{"compound": "aqueous [MoF(OH)(H2O)4]⁺", "system": "octahedral, quartet", "method": "ωB97M-V/SMD//B3LYP-D4 with no outer waters", "Wiberg bond order from Mo to F": 0.54, "Wiberg bond order from Mo to hydroxide": 0.67, "lowest Wiberg bond order from Mo to water": 0.26, "highest Wiberg bond order from Mo to water": 0.33}
{"compound": "neutral complex [MoOF(OH)2(H2O)2] in water", "system": "distorted octahedral geometry, doublet spin state", "method": "ωB97M-V/SMD//B3LYP-D4 with no outer waters", "Wiberg bond order from Mo to F": 0.52, "Wiberg bond order from Mo to oxo": 1.86, "lowest Wiberg bond order from Mo to hydroxide": 0.73, "highest Wiberg bond order from Mo to hydroxide": 0.77, "lowest Wiberg bond order from Mo to water": 0.16, "highest Wiberg bond order from Mo to water": 0.27}